DFT results

Formula  Space group  Case  Method  Remark  Vibrational frequency in the harmonic approximation [cm-1]
beta-trisilicon tetranitride  P63/m  carbon on the silicon site next to carbon on the silicon site, charge -4, C1 but nearly Cs symmetry, local vibrational mode: the 2nd highest of 5 found about its light atoms  PBEsol at r2SCAN's lattice  the structure may be metastable in r2SCAN; further local modes may be missing  1415